{"formula": "clean Si(100)-p(2×2) with buckled dimers", "case": "one impact of a neutral 50 eV Ne atom, incident perpendicular to a 0 K slab, targeted 0.1 Å from the uppermost Si atom, undeflected path passing 0.10 Å from a top Si atom and 1.82 Å from one 1.4 Å below the top", "xc": "r2SCAN molecular dynamics", "remark": "the pseudopotentials make the closest collision's repulsion too low; one trajectory, not a mean", "minimum projectile–Si separation during the impact [Å]": 0.98, "energy of the most energetic Si recoil in the target [eV]": 43.48}